DFT results

Formula  Case  Method  Remark  In segregation energy relative to the film centre, negative when favourable [eV per In]
isolated slab of 6 cation layers cleaved from bulk rutile SnO2 (P42/mnm) along the (110) plane  (2×1) slab cell, clean, 2 In-for-Sn substitution and 1 V_O per 43 Å² surface unit cell, dopants in the surface cation plane  r2SCAN on r2SCAN+rVV10 geometries  the same calculation in r2SCAN+rVV10 missed its lab check  -1.153